(010)-oriented ordered Sc₀.₆In₀.₄N surface (Immm), t_film = 6.8 Å | DFT-PBEsol | ionization energy: 4.05 eV
(110)-oriented ordered PbS₀.₈Te₀.₂ surface (C2/m), t_film = 8.2 Å | DFT-PBE | ionization energy: 4.63 eV